Simulation summary

- Lu-Pt compound Lu2Pt in Pnma, (010) face, 6.9 Å thick: HSE06 density of states within about 0.4 eV of the Fermi level 0.785 states/eV per atom
- AlFe9Si6 in C2/m, far pair: r2SCAN+rVV10 density of states within about 0.4 eV of the Fermi level 0.559 states/eV per atom, spin polarisation near the Fermi level -48.01 %, largest spin moment on one atom 2.257 μB
- TaNbGa in Fmm2: WC density of states within about 0.4 eV of the Fermi level 0.847 states/eV per atom
- V4MoRh5 in P4/mmm: LDA (VWN) density of states within about 0.4 eV of the Fermi level 1.030 states/eV per atom